## ScF₃ [R3̄c, #167]
RPBE//rev-vdW-DF2 results
remark: not checked against measurements; has imaginary modes
harmonic enthalpy of formation at 298 K (from solid Sc and F2 gas at 1 bar): -3.851 eV/atom

## amorphous InGaZnO4, In atom (neighbours O at 2.11, 2.17, 2.20, 2.32 and 2.40 Å; H at 1.82 Å; nearest metal Ga at 3.04 Å; 1.82 Å from the defect) at an O vacancy holding one H (charge -1; as H on metal; the missing O was bonded to 2 In and 1 Ga; nearest metals In at 1.9 Å, In at 2.5 Å, Ga at 3.1 Å, Ga at 3.7 Å and Ga at 3.8 Å)
LAK on r2SCAN geometries results
remark: such values missed their lab check, which had only other elements; a learned potential made the glass; it may ionize in a larger cell; metals trap two of the electrons, and in HSE06 such forms are almost never as stable as charge +1
quadrupole coupling C_Q of ¹¹⁵In: 351 MHz
field-gradient asymmetry η: 0.61

## H₃PO₄-mediated aqueous Si–O bond hydrolysis in the Si(NH₂)(OH)₂-OSiH₃ cluster model of SiO_xN_y, 3 further explicit waters, etchant at 1 mol/L, associative path
r2SCAN-D4/SMD//B3LYP-D4 results
remark: this method missed its lab check; in ωB97M-V/SMD it lies below a neighboring minimum, so is no barrier from that side
Gibbs energy of the second transition state relative to the separated reactants (H transfer, 25 °C): -12.7 kJ/mol
Gibbs energy of the third transition state relative to the separated reactants (H transfer, 25 °C): 3.7 kJ/mol

## CH₃C(C)CH₃ on the Al/Co-terminated (110) surface of CoAl
rev-vdW-DF2 results
shortest bond from adsorbate C to surface Co: 1.78 Å
shortest bond from adsorbate C to surface Al: 2.45 Å
longest C-C bond length within the adsorbate: 1.51 Å

## Si vacancy defect near the (001) Si/Si₄O₅N₂ interface, 5.0 Å into the Si from interface 2, at a site bonded to 4 Si
TASK results
remark: one site in one model; one charge is only metastable; the same calculation in HSE06 missed its lab check
transition level above valence band of Si (+2/+1): -0.38 eV

## substrate-free HfO₂ film 6 cation layers thick, cut parallel to the (101) plane of the tetragonal P42/nmc crystal, indexed on a 3.6 × 3.6 × 5.2 Å cell, bare, doped with 2 Lu for Hf and 1 O vacancy per 45 Å² cell, dopants in the second cation layer
r2SCAN+rVV10 results
remark: not checked against measurements; the doped film is only metastable
mean effective coordination number of Lu: 7.45
mean bond length of Lu: 2.271 Å
mean Bader charge of Lu: 2.15 e
shortest distance from Lu to Lu: 3.60 Å
shortest distance from Lu to O vacancy: 4.05 Å
mean change in the bond vectors far from the dopants: 0.02 Å

## GeAsSe [Pnna, #52], interstitial B atom
r2SCAN+rVV10 with HSE06 band edges results
remark: a lower state may be missing
zero phonon line (hole capture at charge -1): 1.36 eV
relaxation energy (hole capture at charge -1): 0.12 eV
mean phonon energy (hole capture at charge -1): 21 meV
lower bound on the Huang Rhys factor (hole capture at charge -1): 5.8
classical barrier to nonradiative capture (hole capture at charge -1): 3.11 eV
emission width at 300 K (hole capture at charge -1): 0.19 eV

## freestanding ZnO thin film with (110) surfaces and 5 cation layers derived from the Fm-3m rocksalt structure, bare
r2SCAN+rVV10 results
remark: not checked against measurements
mean bond length of O bound to 4 cations (at the surface): 2.08 Å
mean Bader charge of O bound to 4 cations (at the surface): -1.23 e